Calculated properties

Compound, Space group, Case, Theory, Remark, Result
W, "Pm3̄n, no. 223", "zinc on a lattice site (Zn(W)), most favorable crystallographically distinct site", PBEsol on r²SCAN geometries, not checked against measurements, solution energy (against bulk Zn) 0.98 eV
gas-phase dissociative ionization e⁻ + W(CO)5(PMe3) → W(CO)4(PMe3)⁺ + CO + 2 e⁻, -, -, B2GP-PLYP-D3(BJ)//ωB97X-D3(BJ), not checked against measurements, thermochemical threshold energy at 0 K 9.51 eV
a-In–Ga–Zn–O with cation ratio In:Ga:Zn = 2:3:1, -, "Ga atom (bonded to 5 O at 1.85 to 2.03 Å), defect-free, melt-quenched sample 3", r²SCAN with semicore states, such values missed their lab check; a learned potential made the glass, quadrupole coupling C_Q of ⁷¹Ga 22.0 MHz
amorphous InGaZnO₄ with an amorphous SiO₂ overlayer, -, "O atom (bonded to 1 H at 1.02 Å, 1 Si at 1.67 Å and 1 In at 2.20 Å; bonded to the added H; 1.7 Å into the amorphous SiO2 from the interface) at an O vacancy with added H (charge +1; 1.3 Å into the amorphous SiO2 from the interface) in a stack", PBEsol ΔSCF on HSE06 geometries, atoms' shifts narrowly missed their lab check; one small model of the interface; includes a wider rearrangement of the stack; atoms move off their sites; the passivant doesn't stay bonded at the defect; a lower structure may be missing, core-level O 1s binding-energy shift (relative to the same atom without the defect) 1.30 eV; initial-state part of the O 1s shift (relative to the same atom without the defect) 0.79 eV; final-state (screening) part of the O 1s shift (relative to the same atom without the defect) 0.51 eV
"monoclinic HfO₂(1̄11), initially bare, with O replaced by 2 F at 0.8 per nm²", -, "recoil ejection of HfF2 from the surface, 21.24 eV recoil along the outward surface normal applied to HfF₂ as a unit, bridging ligands included, 5 Hf-O and 3 F-Hf surface bonds, Hf 1.23 Å beneath the topmost atom, 1.31 nm² supercell, T = 0 K, single MD trajectory", r²SCAN molecular dynamics, -, angle of its flight from the normal (as the HfF2O comes clear) 47 degrees; kinetic energy of its lateral motion (as the HfF2O comes clear) 1.34 eV; kinetic energy of its rotation and vibration (as the HfF2O comes clear) 1.73 eV; kinetic energy of the slab (as the HfF2O comes clear) 2.61 eV; largest displacement in the slab (as the HfF2O comes clear) 1.05 Å
RhO(hfac)(ads) → Rh(hfac)(ads) + O(ads) on Rh(100), -, hfac: hexafluoroacetylacetonate, optB88-vdW//rev-vdW-DF2, the same calculation in rev-vdW-DF2 missed its lab check, activation barrier from the adsorbed reactant 0.50 eV
reaction Ti(N(CH3)2)2Cl2(g) + 8 SiH2I2(g) → TiSi2(s) + 4 SiI4(g) + 2 CH3NCH2(g) + 2 SiH3Cl(g) + 6 H2(g), -, -, CCSD(T) with measured sublimation enthalpies and rev-vdW-DF2's formation energy of the solid, -, reaction enthalpy at 298 K 2.00 eV
a-In–Ga–Zn–O with cation ratio In:Ga:Zn = 5:1:6, -, "O atom (bonded to 2 In and 2 Zn; 3.02 Å from the defect) at interstitial H (charge -1; as H on metal; nearest metals Zn at 1.7 Å, In at 1.9 Å, Zn at 2.2 Å, Zn at 3.3 Å and Zn at 3.3 Å)", r2SCAN meta-GGA, such values missed their lab check; a learned potential made the glass; usually not the lowest form at this charge, quadrupole coupling C_Q of ¹⁷O -1.68 MHz; field-gradient asymmetry η 0.17
the aqueous cleavage of the Si-N bond of Si(NHSiH3)2(NH2)-NH2 (a cluster model of silicon nitride) by F⁻ with NH4⁺, -, "3 further explicit waters, etchant at 1 mol/L, its parts already together, associative path", ωB97M-V/SMD//B3LYP-D4, this method missed its lab check; the change with temperature is unreliable; ωB97M-V's Si-N barriers are far below those from measured etch rates, "Gibbs energy barrier at 80 °C (largest rise from the reactants or any minimum reached first) 52.6 kJ/mol; log10 of the Eyring rate per bond in s⁻¹ (80 °C, 1 mol/L of preassociated etchant) 5.1"
"Co/Si-terminated (100) face of CoSi exposed in turn to Co(acac)3, SiH₄ and H₂ during thermal ALD of CoSi", -, "doses: 10 Pa for 2 s then 100 Pa for 10 s then 100 Pa for 10 s, with 5 s purges, acac: acetylacetonate", a mean-field microkinetic model on r²SCAN+rVV10//rev-vdW-DF2 (worse than guessing on published processes), "this model missed its lab check; the model has no sink for the precursor's carbon, so any that stays limits growth; the slab's lower magnetic state isn't used; self-limited growth, off the film's composition", net Co growth per cycle (400 °C) 0.71 atoms/nm²; net Si growth per cycle (400 °C) 1.4 atoms/nm²
Nb, Im-3m, dissolved Sb, optB86b-vdW on r²SCAN geometries, the same calculation in r2SCAN missed its lab check on differences between solutes, "equilibrium activation energy of diffusion by vacancies, from its most stable site 3.18 eV"
"hydroxylated bixbyite In2O3(111), with 3.4 bridging OH per nm²", -, "surface O atom (bonded to H and In, and to Hf of the adsorbate; 0.5 Å above the adsorbate-free surface's top heavy atom) beside reacted Hf(NMe2)4 (turned into C8H25HfN4 (with H from the slab, on In and O)), coverage 0.56 per nm²", HSE06 ΔSCF on r²SCAN+rVV10 geometries, "its lab check passed, but had no case like this; other products may be lower", "core-level O 1s binding energy (from the vacuum level of the adsorbate-free surface, calibrated to one measured line) 535.56 eV; core-level O 1s binding-energy shift (relative to the substrate's own line) 1.73 eV"
RhSi, "Pnma, no. 62", "nickel diffusion via vacancies, replacing rhodium, paired with a rhodium vacancy, b the shortest and c the longest axis", PBEsol on r²SCAN geometries, the same calculation in r2SCAN missed its lab check, activation energy of diffusion at a fixed vacancy concentration 2.59 eV
"bare cubic TaN(100), distorted", -, "Cl atom (bonded to Ta of the surface) of adsorbed atomic Cl, coverage 0.65 per nm²", r²SCAN ΔSCF on r²SCAN+rVV10 geometries, "its lab check passed, but had no case like this; the thin slab distorts; the surface is metastable, as it has a lower form; the slab is probably too thin, so it may be 0.4 eV off", "core-level Cl 2p3/2 binding energy (from the Fermi level, calibrated to one measured line) 198.49 eV"
"Rh-substituted RuAl(100) (Al-terminated, one Al → Rh, site depth 5.8 Å)", -, -, RPBE on rescaled rev-vdW-DF2 geometries, the same calculation in rev-vdW-DF2 missed its lab check on pure metals, "substitution energy (Rh taken from solid Rh, Al returned to solid Al) 2.14 eV"
wurtzite AlN, "P6₃mc, no. 186", "calcium-on-aluminum substitution complexed with a hydrogen interstitial defect (Ca(Al)–Hᵢ), M_tot = 0 μ_B at q = 0, M_tot = 1 μ_B at q = -1, metastable state at q = -1", HSE06 hybrid DFT, one charge is never the lowest (negative U), mass-weighted displacement ΔQ between the charge states (0/-1) 1.63 amu^½ Å; largest displacement of an atom between the charge states (0/-1) 0.61 Å
amorphous gallium zinc oxide with an atomic Ga:Zn ratio of 1:1, -, "O atom (bonded to 1 Ga and 2 Zn; 2.84 Å from the defect) at an O vacancy holding one H (charge +1; as H on metal; the missing O was bonded to 1 Ga and 3 Zn; nearest metals Zn at 2.0 Å, Zn at 2.0 Å, Ga at 2.1 Å, Zn at 2.1 Å and Ga at 3.2 Å)", r2SCAN meta-GGA, such values missed their lab check; a learned potential made the glass, quadrupole coupling C_Q of ¹⁷O 4.29 MHz; field-gradient asymmetry η 0.72
O-vacancy defect near the interface between Al₂O₃ and In₀.₅Ga₀.₅As(110), -, "1.8 Å into the amorphous Al2O3 from interface 2, the lower (110) face of In0.5Ga0.5As against Al2O3, at a site bonded to 3 Al, Fermi level at the VBM of In0.5Ga0.5As, against O2 molecules", HISS, one site in one model; not checked against measurements, formation energy (charge 0) 6.79 eV
non-crystalline SiOₓ of composition x = 1.5 (Si₄₄O₆₆ cell), -, "reaction Si-O + H2 → Si-H + H-O of one molecule with one Si-O bond, at one 1.66 Å bond picked for a low transition state, with the attacked Si bonded to 2 O and 2 Si, and the leaving O to 2 Si at an angle of 147° to the bond, before the molecule comes", r²SCAN+rVV10, the glass is a bond-switching model, Bader charge of the attacked Si 1.79 e; Bader charge of the leaving O -1.64 e
reaction [La(H₃SiO₄)(H₂O)₇]²⁺ + H₃SiO₄⁻ ⇌ [La(H₃SiO₄)₂(H₂O)₆]⁺ + H₂O in aqueous solution, -, "ligand, in any protonation state: silicate", ωB97M-V/SMD//B3LYP-D4 with no outer waters, this method missed its lab check; the method's mean absolute error on like measurements is 9.3 log units, log10 of the binding constant at 25 °C 8.0; standard Gibbs energy of reaction at 25 °C -45.8 kJ/mol
ZnS, "F4̄3m, no. 216", "S-site P at the (111) ISF, defect charge of -1", r2SCAN meta-GGA, -, Bader charge of P (on the site nearest the fault plane) -0.93 e; distance from P to its nearest atom (on the site nearest the fault plane) 2.266 Å; Bader charge of P (far from the fault) -0.92 e; distance from P to its nearest atom (far from the fault) 2.262 Å
amorphous In-Ga-Zn oxide (In:Ga:Zn = 3:1:2), -, hydroxyl's O at interstitial H (charge +1), r²SCAN ΔSCF, a learned potential made the glass; some sites aren't minima in HSE06; some sites include a lasting rearrangement of the glass, scatter (1σ) of the core-level O 1s binding-energy shift (over 29 sites) 0.37 eV
anti-aligned CdCl₂-on-ZrSe₂ bilayer under in-plane interlayer translation from the AbC AcB to the AbC BaC registry, -, "stacking written from the bottom layer up, anion sites capitalized, lattice mismatch fully accommodated by strain", rev-vdW-DF2, not checked against measurements, lattice constant 3.790 Å; change in the electrostatic potential step (vacuum above minus below) -36.1 mV; switchable 2D polarization (half the magnitude of the change in the vertical dipole per area) 0.160 pC/m
amorphous gallium zinc oxide with an atomic Ga:Zn ratio of 2:1, -, "Ga atom (bonded to 4 O; 3.80 Å from the defect) at an O vacancy (charge 0; the missing O was bonded to 2 Ga and 1 Zn; nearest metals Ga at 1.4 Å, Ga at 1.7 Å, Zn at 2.1 Å, Ga at 3.5 Å and Ga at 3.8 Å)", HSE06 on r²SCAN geometries, such values missed their lab check; a learned potential made the glass, quadrupole coupling C_Q of ⁷¹Ga -13.0 MHz